First-principles data

Q: What does scalar-relativistic MP2 give for an isolated neutral Kr–Cs atom pair (collision: head-on, energy: CM frame, electronic state: lowest found) (remark: not checked against measurements)?
A: The distance of closest approach (at 1000 eV) is 0.699 Å and the distance of closest approach (at 3000 eV) is 0.4896 Å.

Q: What does scalar-relativistic r²SCAN give for an isolated neutral Ca–Au atom pair (collision: head-on, energy: CM frame, electronic state: lowest found) (remark: not checked against measurements)?
A: The distance of closest approach (at 1 eV) is 1.888 Å, the distance of closest approach (at 3 eV) is 1.792 Å, the distance of closest approach (at 10 eV) is 1.602 Å, the distance of closest approach (at 30 eV) is 1.370 Å, the distance of closest approach (at 100 eV) is 1.099 Å and the distance of closest approach (at 300 eV) is 0.862 Å.